First-principles data

[one-shot HSE06 on r²SCAN+rVV10 orbitals and geometries] a free-standing (211) film of 5 cation layers cut from antipolar orthorhombic (Pbca) HfO2, indexed on a 10.0 × 5.2 × 5.0 Å cell, bare (remark: this method missed its lab check; the k-mesh can miss a band edge): ionization energy (IE) from the bulk VBM to the mean vacuum level of the two faces = 8.36 eV
[r²SCAN+rVV10] free-standing (001) slab of polar orthorhombic (Pca21) ZrO2 with 6 cation layers, polar axis: c, biaxial strain: -3%, adsorbates per 25 Å² cell: 1 OH⁻ (positive face) + 1 H⁺ (negative face) (remark: the same calculation in HSE06 missed its lab check; sensitive to the arrangement of H; the k-mesh can miss a band edge): IE from the bulk valence band edge (P⁺ face) = 6.58 eV, ionisation energy from the bulk band edge (polarisation's negative face) = 7.32 eV